At the DFT (r2SCAN) level, PaMn2 in I4/mmm shows a median-to-maximum ratio of the plasma frequencies along the three principal axes of 1, a solar absorptivity of a planar surface of 37 %, a light transmittance τv of a layer of thickness 10 nm under daylight illumination of 20 %, a plasmonic quality factor −ε1/ε2 at 633 nm of 0.44, an optical reflectance for 633 nm light of 68 % and a ΔR between polarizations at 633 nm of 3 points. At the DFT (r2SCAN) level, Mg2Pd in P6222 shows a median-to-maximum ratio of the plasma frequencies along the three principal axes of 0.96, a solar absorptivity of a planar surface of 29 %, a light transmittance τv of a layer of thickness 10 nm under daylight illumination of 31 %, a plasmonic quality factor −ε1/ε2 at 300 nm of 0.67, an optical reflectance for 300 nm light of 52 % and a ΔR between polarizations at 300 nm of 2 points. According to DFT (r2SCAN), Ca4TlPb3 in Im-3m has a median-to-maximum ratio of the plasma frequencies along the three principal axes of 1, a solar absorptivity of a planar surface of 25 %, a light transmittance τv of a layer of thickness 10 nm under daylight illumination of 56 %, a plasmonic quality factor −ε1/ε2 at 800 nm of 2.55, an optical reflectance for 800 nm light of 86 % and a ΔR between polarizations at 800 nm of 0 points. At the DFT (r2SCAN) level, Mg2Hg in P4/nmm shows a median-to-maximum ratio of the plasma frequencies along the three principal axes of 1, a solar absorptivity of a planar surface of 19 %, a light transmittance τv of a layer of thickness 10 nm under daylight illumination of 21 %, a plasmonic quality factor −ε1/ε2 at 300 nm of 2.17, an optical reflectance for 300 nm light of 76 % and a ΔR between polarizations at 300 nm of 5 points. At the DFT (r2SCAN) level, Mg2Ga in Pnma shows a median-to-maximum ratio of the plasma frequencies along the three principal axes of 0.85, a solar absorptivity of a planar surface of 24 %, a light transmittance τv of a layer of thickness 10 nm under daylight illumination of 12 %, a plasmonic quality factor −ε1/ε2 at 300 nm of 2.63, an optical reflectance for 300 nm light of 81 % and a ΔR between polarizations at 300 nm of 3 points. At the DFT (r2SCAN) level, Ga9ON7 in P3m1 shows a median-to-maximum ratio of the plasma frequencies along the three principal axes of 1, a solar absorptivity of a planar surface of 74 %, a light transmittance τv of a layer of thickness 200 nm under daylight illumination of 2 %, a plasmonic quality factor −ε1/ε2 at 555 nm of 0.00, an optical reflectance for 555 nm light of 27 % and a ΔR between polarizations at 555 nm of 10 points. At the r²SCAN+rVV10 level, Sr3La2Ge2S4 in R-3m shows a median-to-maximum ratio of the plasma frequencies along the three principal axes of 1, a solar absorptivity of a planar surface of 63 %, a light transmittance τv of a layer of thickness 200 nm under daylight illumination of 0.00 %, a plasmonic quality factor −ε1/ε2 at 555 nm of 0.00, an optical reflectance for 555 nm light of 26 % and a ΔR between polarizations at 555 nm of 7 points. According to DFT (r2SCAN), BaNbO3 in P23 has a median-to-maximum ratio of the plasma frequencies along the three principal axes of 1, a solar absorptivity of a planar surface of 78 %, a light transmittance τv of a layer of thickness 10 nm under daylight illumination of 86 %, a plasmonic quality factor −ε1/ε2 at 633 nm of 0.00, an optical reflectance for 633 nm light of 12 % and a ΔR between polarizations at 633 nm of 0 points. At the DFT (r2SCAN) level, O3-NaTiO2 shows a median-to-maximum ratio of the plasma frequencies along the three principal axes of 1, a solar absorptivity of a planar surface of 67 %, a light transmittance τv of a layer of thickness 10 nm under daylight illumination of 98 %, a plasmonic quality factor −ε1/ε2 at 633 nm of 0.00, an optical reflectance for 633 nm light of 28 % and a ΔR between polarizations at 633 nm of 28 points. According to DFT (r2SCAN), Ni3ZnN in Pm-3m has a median-to-maximum ratio of the plasma frequencies along the three principal axes of 1, a solar absorptivity of a planar surface of 52 %, a light transmittance τv of a layer of thickness 10 nm under daylight illumination of 43 %, a plasmonic quality factor −ε1/ε2 at 633 nm of 0.00, an optical reflectance for 633 nm light of 45 % and a ΔR between polarizations at 633 nm of 0 points. At the r²SCAN+rVV10 level, Ni2Rh2Ir in C2/m shows a median-to-maximum ratio of the plasma frequencies along the three principal axes of 0.94, a solar absorptivity of a planar surface of 22 %, a light transmittance τv of a layer of thickness 10 nm under daylight illumination of 10 %, a plasmonic quality factor −ε1/ε2 at 633 nm of 0.83, an optical reflectance for 633 nm light of 79 % and a ΔR between polarizations at 633 nm of 2 points. According to DFT (r2SCAN), TaSe3 in P21/m has a median-to-maximum ratio of the plasma frequencies along the three principal axes of 0.68, a solar absorptivity of a planar surface of 58 %, a light transmittance τv of a layer of thickness 10 nm under daylight illumination of 49 %, a plasmonic quality factor −ε1/ε2 at 633 nm of 0.00, an optical reflectance for 633 nm light of 41 % and a ΔR between polarizations at 633 nm of 40 points. At the DFT (r2SCAN) level, CsAu3 in R-3m shows a median-to-maximum ratio of the plasma frequencies along the three principal axes of 1, a solar absorptivity of a planar surface of 42 %, a plasmonic quality factor −ε1/ε2 at 1550 nm of 6.69, an optical reflectance for 1550 nm light of 84 % and a ΔR between polarizations at 1550 nm of 39 points. At the r²SCAN+rVV10 level, ordered AgTe0.5S0.5 in Cmc21 shows a median-to-maximum ratio of the plasma frequencies along the three principal axes of 1, a solar absorptivity of a planar surface of 69 %, a light transmittance τv of a layer of thickness 200 nm under daylight illumination of 1 %, a plasmonic quality factor −ε1/ε2 at 555 nm of 0.00, an optical reflectance for 555 nm light of 32 % and a ΔR between polarizations at 555 nm of 13 points. According to DFT (r2SCAN), Hf5Te4 in I4/m has a median-to-maximum ratio of the plasma frequencies along the three principal axes of 0.99, a solar absorptivity of a planar surface of 49 %, a light transmittance τv of a layer of thickness 10 nm under daylight illumination of 37 %, a plasmonic quality factor −ε1/ε2 at 633 nm of 0.04, an optical reflectance for 633 nm light of 48 % and a ΔR between polarizations at 633 nm of 14 points. At the DFT (r2SCAN) level, Ti4CN3 in R-3m shows a median-to-maximum ratio of the plasma frequencies along the three principal axes of 1, a solar absorptivity of a planar surface of 36 %, a light transmittance τv of a layer of thickness 10 nm under daylight illumination of 61 %, a plasmonic quality factor −ε1/ε2 at 532 nm of 0.00, an optical reflectance for 532 nm light of 26 % and a ΔR between polarizations at 532 nm of 1 points. At the DFT (r2SCAN) level, Ga10ON8 in P3m1 shows a median-to-maximum ratio of the plasma frequencies along the three principal axes of 1, a solar absorptivity of a planar surface of 75 %, a light transmittance τv of a layer of thickness 200 nm under daylight illumination of 2 %, a plasmonic quality factor −ε1/ε2 at 555 nm of 0.00, an optical reflectance for 555 nm light of 23 % and a ΔR between polarizations at 555 nm of 12 points. At the r²SCAN+rVV10 level, Tm3As2S3 in I4/mmm shows a median-to-maximum ratio of the plasma frequencies along the three principal axes of 1, a solar absorptivity of a planar surface of 48 %, a light transmittance τv of a layer of thickness 10 nm under daylight illumination of 70 %, a plasmonic quality factor −ε1/ε2 at 1064 nm of 3.26, an optical reflectance for 1064 nm light of 72 % and a ΔR between polarizations at 1064 nm of 65 points. At the r²SCAN+rVV10 level, CuSeS in P213 shows a median-to-maximum ratio of the plasma frequencies along the three principal axes of 1, a solar absorptivity of a planar surface of 56 %, a light transmittance τv of a layer of thickness 10 nm under daylight illumination of 63 %, a plasmonic quality factor −ε1/ε2 at 633 nm of 0.00, an optical reflectance for 633 nm light of 12 % and a ΔR between polarizations at 633 nm of 0 points. According to DFT (r2SCAN), Ca2Y6SbSe7 in Fm-3m has a median-to-maximum ratio of the plasma frequencies along the three principal axes of 1, a solar absorptivity of a planar surface of 51 %, a light transmittance τv of a layer of thickness 200 nm under daylight illumination of 5 %, a plasmonic quality factor −ε1/ε2 at 555 nm of 0.00, an optical reflectance for 555 nm light of 9 % and a ΔR between polarizations at 555 nm of 0 points. At the DFT (r2SCAN) level, Li2SiSb in P4/mmm shows a median-to-maximum ratio of the plasma frequencies along the three principal axes of 1, a solar absorptivity of a planar surface of 23 %, a light transmittance τv of a layer of thickness 10 nm under daylight illumination of 35 %, a plasmonic quality factor −ε1/ε2 at 532 nm of 1.98, an optical reflectance for 532 nm light of 58 % and a ΔR between polarizations at 532 nm of 80 points. At the DFT (r2SCAN) level, Pd2Al2GeSi in Pnma shows a median-to-maximum ratio of the plasma frequencies along the three principal axes of 0.83, a solar absorptivity of a planar surface of 35 %, a light transmittance τv of a layer of thickness 10 nm under daylight illumination of 38 %, a plasmonic quality factor −ε1/ε2 at 800 nm of 1.43, an optical reflectance for 800 nm light of 75 % and a ΔR between polarizations at 800 nm of 3 points. At the DFT (r2SCAN) level, YMg3Hf12C4N12 in Fmm2 shows a median-to-maximum ratio of the plasma frequencies along the three principal axes of 0.99, a solar absorptivity of a planar surface of 52 %, a light transmittance τv of a layer of thickness 200 nm under daylight illumination of 5 %, a plasmonic quality factor −ε1/ε2 at 555 nm of 0.00, an optical reflectance for 555 nm light of 11 % and a ΔR between polarizations at 555 nm of 3 points. At the DFT (r2SCAN) level, UNi2Si2 in I4/mmm shows a median-to-maximum ratio of the plasma frequencies along the three principal axes of 1, a solar absorptivity of a planar surface of 46 %, a light transmittance τv of a layer of thickness 10 nm under daylight illumination of 32 %, a plasmonic quality factor −ε1/ε2 at 633 nm of 0.09, an optical reflectance for 633 nm light of 52 % and a ΔR between polarizations at 633 nm of 4 points. According to DFT (r2SCAN), Ba2TiMoO6 in Fm-3m has a median-to-maximum ratio of the plasma frequencies along the three principal axes of 1, a solar absorptivity of a planar surface of 67 %, a light transmittance τv of a layer of thickness 200 nm under daylight illumination of 27 %, a plasmonic quality factor −ε1/ε2 at 555 nm of 0.00 and an optical reflectance for 555 nm light of 6 %. At the DFT (r2SCAN) level, Li2TlAl in F-43m shows a median-to-maximum ratio of the plasma frequencies along the three principal axes of 1, a solar absorptivity of a planar surface of 41 %, a light transmittance τv of a layer of thickness 10 nm under daylight illumination of 12 %, a plasmonic quality factor −ε1/ε2 at 250 nm of 2.21, an optical reflectance for 250 nm light of 76 % and a ΔR between polarizations at 250 nm of 0 points. According to DFT (r2SCAN), Na2PdSn in F-43m has a median-to-maximum ratio of the plasma frequencies along the three principal axes of 1, a solar absorptivity of a planar surface of 31 %, a light transmittance τv of a layer of thickness 10 nm under daylight illumination of 73 %, a plasmonic quality factor −ε1/ε2 at 633 nm of 2.45, an optical reflectance for 633 nm light of 76 % and a ΔR between polarizations at 633 nm of 0 points. At the DFT (r2SCAN) level, MgPdSn in R-3m shows a median-to-maximum ratio of the plasma frequencies along the three principal axes of 1, a solar absorptivity of a planar surface of 36 %, a light transmittance τv of a layer of thickness 10 nm under daylight illumination of 36 %, a plasmonic quality factor −ε1/ε2 at 633 nm of 0.60, an optical reflectance for 633 nm light of 66 % and a ΔR between polarizations at 633 nm of 9 points. At the DFT (r2SCAN) level, Zr8S in P63/mcm shows a median-to-maximum ratio of the plasma frequencies along the three principal axes of 0.93, a solar absorptivity of a planar surface of 38 %, a light transmittance τv of a layer of thickness 10 nm under daylight illumination of 19 %, a plasmonic quality factor −ε1/ε2 at 633 nm of 0.16, an optical reflectance for 633 nm light of 61 % and a ΔR between polarizations at 633 nm of 4 points. At the DFT (r2SCAN) level, Sn4As3 in R-3m shows a median-to-maximum ratio of the plasma frequencies along the three principal axes of 1, a solar absorptivity of a planar surface of 28 %, a light transmittance τv of a layer of thickness 10 nm under daylight illumination of 8 %, a plasmonic quality factor −ε1/ε2 at 800 nm of 0.00, an optical reflectance for 800 nm light of 73 % and a ΔR between polarizations at 800 nm of 2 points. According to r²SCAN+rVV10, MgZr2N3 in P-3m1 has a median-to-maximum ratio of the plasma frequencies along the three principal axes of 1, a solar absorptivity of a planar surface of 57 %, a light transmittance τv of a layer of thickness 10 nm under daylight illumination of 67 %, a plasmonic quality factor −ε1/ε2 at 1064 nm of 0.48, an optical reflectance for 1064 nm light of 71 % and a ΔR between polarizations at 1064 nm of 52 points. According to r²SCAN+rVV10, Ba3La2Ge2S4 in R-3m has a median-to-maximum ratio of the plasma frequencies along the three principal axes of 1, a solar absorptivity of a planar surface of 64 %, a light transmittance τv of a layer of thickness 200 nm under daylight illumination of 1 %, a plasmonic quality factor −ε1/ε2 at 555 nm of 0.00, an optical reflectance for 555 nm light of 22 % and a ΔR between polarizations at 555 nm of 5 points.